formula  space group  theory  absorption cross section per unit volume of a small sphere in water from 400 to 700 nm [μm²/μm³]  absorption cross section per unit volume of a small sphere in water from 700 to 1350 nm [μm²/μm³]
Ag5Al3  P-1  r2SCAN  13  3.5